{"compound": "Mo2Ir3B5", "space_group": "Imm2", "system": "neutral C interstitial, 50-atom cell", "method": "DFT-r2SCAN", "largest shift of a host atom [Å]": 0.226}
{"compound": "Hf6NiTe2", "space_group": "P31m", "system": "neutral Te self-interstitial, periodic cell with 27 atoms", "method": "DFT-r2SCAN", "largest shift of a host atom [Å]": 2.501}
{"compound": "ZnIn2GeO6", "space_group": "R3", "system": "neutral Cu in an interstitial position, periodic cell with 40 atoms", "method": "DFT-r2SCAN", "largest shift of a host atom [Å]": 0.343}
{"compound": "GeSiC", "space_group": "P1", "system": "neutral H in an interstitial position, periodic cell with 48 atoms", "method": "DFT-r2SCAN", "largest shift of a host atom [Å]": 0.176}